r²SCAN predicts that an O atom (bonded to 3 In; 3.57 Å from the defect) at an O vacancy holding one H (charge -1; as H on metal; the missing O was bonded to 2 In and 2 Zn; nearest metals In at 1.5 Å, In at 2.1 Å, Zn at 2.5 Å, Zn at 2.6 Å and Ga at 3.9 Å) in low-density amorphous InGaZnO₄ (5.24 g/cm³) (remark: such values missed their lab check; a learned potential made the glass; metals trap two of the electrons, and in HSE06 such forms are almost never as stable as charge +1) has a ¹⁷O QCC (C_Q) of 4.86 MHz and an EFG asymmetry parameter η of 0.88.